With r²SCAN+rVV10, we obtain for an isolated slab with 8 metal-atom layers built from bulk P42/nmc Hf0.5Zr0.5O2 in the (100) orientation (indices defined for lattice constants 3.6, 3.6, 5.2 Å, hafnium and zirconium occupying alternate planes, double-sided adsorption with 1 H2O per side in a 37 Å² cell) (remark: not checked against measurements; it may have no barrier to the lower form; sensitive to the arrangement of H; only metastable) an average bond length of 3-fold coordinated O at the surface with the higher vacuum level of 2.09 Å, a mean Bader charge on O atoms coordinated to 3 cations on the higher-vacuum-level face of -1.31 e, a mean d(cation–OH) for OH bonded to 1 cation on the face with higher E_vac of 1.96 Å and an average net Bader charge of OH with 1 cation neighbor at the higher-vacuum-level surface of -0.63 e.